Calculated properties

CdHg3S3Se (Amm2); r2SCAN meta-GGA; computed band gap: 0.00 eV
F₆PbZn (R3̄), (101̄0)-oriented surface, 4.6 Å slab; DFT-LDA (remark: doubtful: it includes the strain energy of another functional's geometry); surface energy per unit area: 0.66 J/m2